We ran hybrid DFT (HSE06) on ZnGeF6 [R-3] and found that its optical dielectric constant is 2.16, its refractive index (RI) is 1.47, its birefringence δ is 0.009, its normal-incidence reflectivity from ε∞ is 0.036 and its electronic polarizability is 6.26 Å³ per formula unit.